Relaxed structures from a DFT study of Si on P's site at the P core of the perfect 60° dislocation in InP (F-43m)

They can include metastable forms and reference structures, such as a clean host or a free molecule. Learned potentials proposed many of the starting structures, and made any amorphous part.

The defect in the dipole's cell (In288P287Si, charge +1), relaxed in r2SCAN:
576
Lattice="19.6787 -20.5315 -0.9592 23.5939 20.5315 0.4259 0 0 16.707" pbc="T T T"
P 25.754 -0.467 -0.324
In 19.075 -2.971 -0.05
P 23.933 -3.841 -0.045
In 26.345 -2.984 -0.04
P 21.715 -7.253 0.128
In 24.12 -6.402 0.103
P 16.73 -3.877 0.052
P 31.575 -3.559 0.103
In 12.036 -3.229 0.082
P 21.514 -17.53 0.209
In 23.976 -16.653 0.211
P 24.143 -14.084 0.229
P 26.642 -10.658 0.205
In 21.784 -9.816 0.203
In 29.076 -9.79 0.236
P 29.09 -7.177 0.152
In 16.919 -6.426 0.199
In 31.518 -6.215 0.204
In 16.809 -16.692 0.267
P 16.958 -14.139 0.331
In 19.35 -13.244 0.26
In 26.592 -13.248 0.25
P 19.384 -10.686 0.256
In 14.64 -9.895 0.392
P 14.579 -7.366 0.403
In 34.205 -2.889 0.414
P 12.25 -10.726 0.531
In 9.834 -6.577 0.613
P 42.148 -0.467 0.583
In 37.476 0.433 0.617
P 7.422 -7.31 0.744
P 9.77 -4.053 0.736
P 35.002 -0.413 0.697
P 38.001 2.953 0.768
In 5.36 -2.92 0.916
In 33.446 4.061 0.941
In 35.859 7.288 0.886
P 33.44 6.567 0.999
P 6.138 -0.459 1.095
In 1.323 0.471 1.111
P 31.088 3.182 1.071
In 31.024 10.696 1.096
In 8.674 0.452 1.177
Si 9.246 2.948 1.202
In 28.663 7.358 1.175
P 28.626 9.885 1.202
P 11.793 6.305 1.291
P 26.314 6.429 1.308
In 14.194 7.247 1.348
P 21.486 9.817 1.348
P 14.216 9.855 1.273
In 16.652 10.69 1.337
In 23.884 10.695 1.308
P 16.73 13.271 1.334
P 23.952 13.252 1.343
In 26.344 14.154 1.291
In 11.765 3.664 1.371
In 26.448 3.884 1.364
P 19.115 6.397 1.399
In 21.52 7.256 1.38
In 19.177 14.1 1.371
P 19.406 16.66 1.436
P 26.552 16.705 1.385
In 21.864 17.547 1.438
P 14.833 -0.521 1.539
P 16.858 2.975 1.483
P 24.107 2.965 1.483
In 19.271 3.834 1.496
In 17.226 0.428 1.644
P 29.313 -0.416 1.729
In 24.527 0.435 1.731
P 22.161 -0.456 1.752
In 22.669 -2.981 2.019
In 31.418 0.858 2.029
P 20.285 -3.845 2.057
P 27.677 -3.797 2.085
In 15.461 -3.009 2.082
In 30.119 -2.889 2.13
P 25.374 -7.236 2.204
In 20.495 -6.398 2.209
In 27.797 -6.374 2.224
P 17.938 -17.577 2.345
In 20.355 -16.66 2.302
P 20.529 -14.101 2.343
In 22.947 -13.232 2.317
P 22.995 -10.663 2.293
P 30.277 -10.705 2.339
In 18.197 -9.824 2.346
In 25.416 -9.812 2.287
P 18.115 -7.273 2.289
P 32.731 -7.149 2.317
P 13.141 -3.905 2.322
In 15.813 -13.257 2.43
In 13.342 -6.447 2.443
P 15.824 -10.72 2.466
In 35.204 -6.381 2.461
P 35.394 -3.804 2.51
In 11.047 -9.897 2.62
In 37.914 -2.991 2.57
P 11.005 -7.379 2.686
P 38.572 -0.487 2.698
In 41.027 0.426 2.679
In 34.046 0.681 2.824
In 6.288 -6.439 2.859
In 8.783 -3.156 2.928
In 36.948 3.915 2.869
P 6.388 -3.904 2.978
P 34.555 3.162 3.007
P 37.015 6.441 2.959
In 32.259 7.379 3.1
P 2.499 -0.428 3.172
In 4.985 0.471 3.188
In 29.915 4.052 3.171
P 29.869 6.561 3.249
P 32.22 9.894 3.168
P 9.569 -0.74 3.289
P 5.474 3.003 3.262
In 8.003 3.801 3.279
P 8.097 6.402 3.317
In 27.447 10.728 3.303
In 13.003 10.76 3.347
P 15.46 6.395 3.449
In 10.557 7.207 3.358
In 25.114 7.284 3.4
P 17.867 9.825 3.43
P 25.07 9.834 3.389
In 20.287 10.675 3.438
P 27.486 13.267 3.363
In 22.785 14.117 3.441
P 13.17 2.886 3.458
P 27.644 3.016 3.459
P 22.735 6.4 3.47
In 17.881 7.252 3.479
P 20.369 13.239 3.455
P 23.021 16.673 3.514
In 25.441 17.598 3.485
In 13.585 0.328 3.586
P 20.515 2.975 3.603
In 15.572 3.815 3.553
In 22.896 3.846 3.559
P 18.508 -0.444 3.777
In 20.895 0.432 3.792
In 28.073 0.505 3.78
P 25.753 -0.464 3.855
P 23.931 -3.837 4.131
In 19.029 -2.963 4.104
In 26.344 -2.981 4.137
P 16.679 -3.867 4.19
P 21.714 -7.25 4.303
P 29.09 -7.181 4.33
In 24.119 -6.398 4.277
P 31.574 -3.561 4.28
P 21.509 -17.533 4.388
In 16.808 -16.693 4.439
In 23.964 -16.661 4.379
P 24.14 -14.091 4.407
In 19.348 -13.24 4.432
In 26.584 -13.245 4.429
P 19.385 -10.682 4.43
P 26.641 -10.657 4.389
In 21.783 -9.811 4.376
In 29.076 -9.795 4.414
In 16.899 -6.411 4.364
In 31.517 -6.218 4.382
P 16.959 -14.141 4.503
In 14.619 -9.844 4.538
P 14.538 -7.306 4.516
In 12.078 -3.121 4.534
P 11.447 -0.671 4.457
In 34.202 -2.89 4.589
P 12.24 -10.703 4.693
In 9.82 -6.622 4.809
P 42.17 -0.47 4.753
In 37.47 0.433 4.789
P 7.408 -7.332 4.931
P 34.998 -0.414 4.871
P 38.001 2.952 4.941
P 9.817 -4.134 4.972
In 5.371 -2.927 5.092
In 33.447 4.068 5.115
In 35.857 7.308 5.055
P 31.09 3.185 5.245
P 33.441 6.575 5.172
P 6.081 -0.448 5.304
In 1.359 0.462 5.267
In 31.014 10.682 5.276
In 8.61 0.409 5.353
P 9.217 2.919 5.413
In 28.658 7.353 5.351
P 14.208 9.838 5.45
P 28.618 9.877 5.38
In 11.79 3.632 5.505
In 26.444 3.881 5.541
P 11.773 6.272 5.462
P 26.309 6.425 5.485
In 14.186 7.224 5.519
P 21.49 9.82 5.524
In 16.645 10.681 5.513
In 23.888 10.697 5.484
P 16.728 13.263 5.511
P 23.958 13.253 5.519
In 19.176 14.097 5.546
In 26.35 14.156 5.466
P 19.12 6.402 5.576
In 21.524 7.26 5.556
P 19.41 16.658 5.612
P 26.559 16.705 5.56
In 21.871 17.547 5.611
P 14.935 -0.529 5.745
P 16.871 2.974 5.663
P 24.102 2.964 5.66
In 19.275 3.842 5.677
P 22.137 -0.453 5.921
P 29.317 -0.414 5.904
In 17.279 0.429 5.851
In 24.509 0.431 5.904
P 20.264 -3.84 6.211
In 22.65 -2.978 6.185
In 31.421 0.862 6.205
P 27.678 -3.795 6.26
In 15.508 -3.001 6.284
In 30.12 -2.888 6.307
P 25.372 -7.229 6.378
In 20.483 -6.393 6.377
In 27.797 -6.373 6.399
P 17.932 -17.58 6.518
In 20.344 -16.656 6.473
P 20.523 -14.099 6.515
In 22.937 -13.224 6.484
P 22.992 -10.658 6.466
P 30.275 -10.723 6.516
In 18.19 -9.819 6.515
In 25.41 -9.802 6.46
P 18.103 -7.268 6.452
P 32.728 -7.158 6.493
In 15.808 -13.246 6.591
P 15.811 -10.706 6.606
In 13.366 -6.516 6.639
In 35.2 -6.387 6.636
P 13.236 -3.998 6.601
P 35.39 -3.809 6.684
In 37.908 -2.994 6.74
In 11.048 -9.918 6.806
In 41.019 0.424 6.836
P 11.014 -7.409 6.876
P 38.567 -0.489 6.866
In 6.285 -6.44 7.04
In 34.049 0.682 7
In 36.948 3.918 7.039
In 8.781 -3.164 7.09
P 37.013 6.445 7.125
P 6.383 -3.903 7.165
P 34.555 3.164 7.179
In 29.915 4.048 7.347
In 32.258 7.371 7.278
P 32.218 9.884 7.346
P 2.48 -0.428 7.365
In 4.958 0.464 7.393
P 5.476 2.997 7.432
P 29.867 6.556 7.425
P 9.547 -0.728 7.519
In 7.987 3.784 7.486
P 8.103 6.374 7.484
In 10.564 7.186 7.539
In 13.001 10.748 7.524
In 27.445 10.727 7.481
P 27.483 13.265 7.543
P 13.14 2.857 7.623
P 27.643 3.014 7.634
P 15.451 6.38 7.625
P 22.734 6.399 7.648
In 25.113 7.283 7.577
P 17.862 9.817 7.606
P 25.068 9.833 7.567
In 20.283 10.671 7.613
P 20.367 13.235 7.631
In 22.784 14.115 7.615
In 13.568 0.291 7.711
In 15.557 3.799 7.714
In 22.896 3.846 7.738
In 17.874 7.243 7.654
P 23.022 16.671 7.691
In 25.445 17.593 7.662
P 20.515 2.973 7.783
P 25.751 -0.465 8.024
P 18.524 -0.45 7.987
In 20.905 0.433 7.987
In 28.07 0.503 7.951
P 23.925 -3.835 8.296
In 19.057 -2.968 8.29
In 26.34 -2.982 8.308
In 24.113 -6.395 8.449
P 16.714 -3.875 8.387
In 23.956 -16.639 8.546
In 21.776 -9.811 8.549
P 21.708 -7.248 8.47
P 29.089 -7.183 8.505
In 16.914 -6.421 8.547
P 31.574 -3.563 8.456
P 21.505 -17.528 8.555
In 16.802 -16.693 8.611
P 24.13 -14.075 8.575
In 19.344 -13.241 8.606
In 26.576 -13.241 8.589
P 19.378 -10.683 8.598
P 26.638 -10.656 8.554
In 29.075 -9.797 8.587
In 31.516 -6.22 8.557
P 11.449 -0.68 8.639
P 16.953 -14.14 8.667
In 14.637 -9.896 8.715
P 14.574 -7.369 8.695
In 12.07 -3.137 8.702
In 34.203 -2.89 8.766
P 12.249 -10.731 8.87
P 42.13 -0.47 8.923
In 9.822 -6.625 8.984
P 35.002 -0.414 9.046
In 37.476 0.432 8.964
P 7.41 -7.338 9.108
P 37.996 2.953 9.115
P 9.807 -4.132 9.151
In 35.859 7.285 9.232
In 5.366 -2.932 9.276
In 33.446 4.058 9.291
P 33.44 6.564 9.348
In 1.298 0.474 9.428
P 31.089 3.177 9.42
P 6.072 -0.449 9.514
In 28.659 7.35 9.528
In 31.015 10.676 9.451
In 8.62 0.38 9.607
P 9.217 2.892 9.596
P 11.771 6.248 9.648
P 14.204 9.827 9.628
P 28.617 9.875 9.557
In 26.343 14.151 9.644
In 11.789 3.603 9.684
In 26.447 3.88 9.717
P 26.31 6.424 9.661
In 14.183 7.213 9.697
In 21.515 7.252 9.733
P 21.483 9.813 9.701
In 16.641 10.674 9.689
In 23.881 10.692 9.661
P 23.951 13.249 9.697
P 16.723 13.257 9.687
In 19.169 14.092 9.721
P 26.554 16.701 9.742
P 16.846 2.954 9.836
P 24.107 2.963 9.835
P 19.109 6.389 9.752
P 19.397 16.654 9.784
In 21.853 17.543 9.778
In 19.258 3.826 9.851
P 14.866 -0.549 9.97
In 17.238 0.405 10.037
P 22.16 -0.458 10.099
P 29.313 -0.418 10.078
In 24.526 0.432 10.082
P 20.289 -3.848 10.394
P 27.674 -3.797 10.433
In 22.67 -2.983 10.366
In 31.42 0.852 10.378
P 25.368 -7.228 10.549
In 15.53 -3.007 10.469
In 30.117 -2.891 10.481
In 20.343 -16.657 10.648
P 22.987 -10.657 10.641
In 25.406 -9.8 10.63
P 18.118 -7.28 10.631
In 20.496 -6.4 10.557
In 27.794 -6.373 10.573
P 17.929 -17.575 10.693
P 20.519 -14.098 10.691
In 22.934 -13.223 10.666
P 30.274 -10.718 10.691
In 18.197 -9.831 10.695
P 32.728 -7.158 10.67
P 13.276 -4.073 10.715
In 15.815 -13.271 10.771
P 15.826 -10.736 10.789
In 13.382 -6.593 10.795
In 35.201 -6.387 10.813
P 35.39 -3.808 10.862
In 37.909 -2.993 10.92
In 11.05 -9.949 10.976
P 11.016 -7.44 11.041
P 38.566 -0.488 11.047
In 41.019 0.427 11.025
In 6.282 -6.453 11.213
In 34.048 0.678 11.176
In 36.947 3.91 11.22
P 6.383 -3.914 11.345
In 8.791 -3.214 11.293
P 37.014 6.436 11.308
P 34.553 3.159 11.359
P 2.4 -0.423 11.52
In 4.834 0.503 11.514
In 29.915 4.039 11.522
In 32.256 7.357 11.453
P 32.215 9.869 11.52
P 5.452 3.015 11.595
In 7.959 3.831 11.636
P 8.089 6.407 11.646
P 29.864 6.547 11.601
In 10.557 7.194 11.712
P 25.064 9.83 11.742
In 13 10.749 11.7
In 27.441 10.722 11.657
P 27.478 13.262 11.72
P 13.115 2.837 11.836
P 27.642 3.009 11.811
P 15.442 6.368 11.806
P 22.732 6.398 11.822
In 17.869 7.234 11.832
In 25.111 7.281 11.752
P 17.855 9.809 11.783
In 20.277 10.665 11.79
P 20.357 13.229 11.807
In 22.771 14.11 11.79
In 25.405 17.591 11.823
P 9.564 -0.789 11.867
In 15.556 3.788 11.897
In 22.898 3.845 11.91
P 22.993 16.666 11.862
In 13.682 0.326 12.043
P 20.517 2.97 11.952
P 18.547 -0.457 12.147
In 28.074 0.5 12.131
P 25.754 -0.468 12.205
In 20.922 0.432 12.154
P 23.932 -3.84 12.482
In 19.081 -2.972 12.467
In 26.345 -2.985 12.489
In 24.118 -6.401 12.631
P 16.743 -3.893 12.554
P 31.574 -3.561 12.632
P 21.498 -17.528 12.732
In 23.95 -16.646 12.735
P 26.635 -10.64 12.725
In 21.781 -9.814 12.732
P 21.713 -7.252 12.655
P 29.089 -7.178 12.679
In 16.925 -6.44 12.723
In 31.516 -6.217 12.733
In 16.808 -16.693 12.796
P 24.131 -14.078 12.753
In 19.347 -13.245 12.789
In 26.571 -13.222 12.769
P 19.381 -10.686 12.784
In 29.074 -9.791 12.764
In 12.128 -3.445 12.847
P 16.955 -14.14 12.858
In 14.644 -9.926 12.891
P 14.59 -7.402 12.865
In 34.203 -2.89 12.943
P 11.535 -0.938 12.897
P 12.246 -10.73 13.055
P 42.139 -0.468 13.111
In 37.474 0.432 13.144
In 9.815 -6.715 13.158
P 35 -0.414 13.225
P 7.392 -7.368 13.281
P 9.803 -4.227 13.328
P 38 2.952 13.296
In 5.308 -2.932 13.419
In 35.857 7.284 13.414
In 33.446 4.058 13.47
P 33.438 6.563 13.528
P 5.896 -0.418 13.62
In 1.314 0.473 13.636
P 31.088 3.178 13.6
In 31.004 10.648 13.624
In 8.313 0.478 13.694
P 9.15 2.923 13.722
In 28.653 7.337 13.703
P 28.606 9.86 13.732
P 11.757 6.266 13.825
P 26.304 6.417 13.837
P 14.203 9.829 13.805
In 23.88 10.692 13.837
In 26.332 14.15 13.816
In 11.742 3.632 13.877
In 26.444 3.874 13.893
P 19.115 6.397 13.928
In 14.179 7.214 13.877
In 21.521 7.255 13.909
P 21.483 9.815 13.877
In 16.641 10.674 13.867
P 23.942 13.248 13.871
P 16.723 13.258 13.864
In 19.17 14.093 13.9
P 26.509 16.702 13.904
P 16.87 2.962 14.009
P 24.102 2.959 14.011
In 19.278 3.837 14.022
P 19.4 16.655 13.965
In 21.857 17.546 13.966
P 14.974 -0.544 14.165
In 17.327 0.427 14.21
P 22.155 -0.459 14.28
P 29.315 -0.417 14.258
In 24.523 0.429 14.26
In 22.67 -2.984 14.548
P 20.287 -3.848 14.582
P 27.678 -3.797 14.613
In 15.582 -3.026 14.633
In 31.421 0.855 14.56
P 25.373 -7.234 14.732
In 20.496 -6.401 14.739
In 30.12 -2.89 14.66
In 20.351 -16.659 14.835
In 22.944 -13.229 14.849
P 22.993 -10.661 14.822
In 25.414 -9.808 14.817
P 18.116 -7.279 14.819
P 32.73 -7.15 14.845
In 27.797 -6.374 14.752
P 17.935 -17.577 14.876
P 20.526 -14.1 14.872
P 30.276 -10.705 14.866
In 18.195 -9.831 14.878
P 13.369 -4.166 14.89
In 15.813 -13.259 14.959
P 15.818 -10.72 14.99
In 13.417 -6.677 14.989
In 35.203 -6.383 14.99
P 35.392 -3.805 15.039
In 37.91 -2.992 15.099
In 11.046 -9.948 15.167
P 11.024 -7.437 15.236
P 11.433 -0.905 15.243
P 38.567 -0.487 15.227
In 41.02 0.427 15.208
In 6.257 -6.477 15.38
In 8.661 -3.221 15.367
In 34.05 0.679 15.356
In 36.949 3.912 15.399
P 6.287 -3.941 15.489
P 34.555 3.161 15.537
P 37.015 6.439 15.489
In 32.255 7.36 15.634
P 9.32 -0.752 15.673
P 2.447 -0.423 15.723
In 29.913 4.043 15.701
P 32.213 9.873 15.701
In 4.905 0.499 15.778
P 5.462 3.017 15.77
In 7.986 3.833 15.849
P 8.087 6.425 15.809
P 29.863 6.551 15.779
In 27.435 10.712 15.834
In 10.552 7.208 15.903
In 25.111 7.277 15.93
P 25.059 9.825 15.919
In 13.002 10.759 15.877
P 27.458 13.248 15.892
P 13.143 2.929 16.003
P 27.641 3.011 15.988
P 15.455 6.393 15.981
P 22.732 6.397 16
In 17.88 7.249 16.008
P 17.864 9.821 15.961
In 20.284 10.672 15.967
P 20.364 13.236 15.985
In 22.779 14.115 15.971
P 23.009 16.671 16.046
In 25.426 17.596 16.021
In 13.617 0.424 16.089
P 20.517 2.972 16.132
In 15.585 3.817 16.068
In 22.898 3.845 16.089
P 18.548 -0.453 16.342
In 20.925 0.435 16.341
In 28.073 0.501 16.308
